First-principles data

Calculations on pyrite-type GeN$_2$ (pressurized to 20 GPa) with hybrid DFT (HSE06) yield a calculated minimum vertical band gap of 5.257 eV.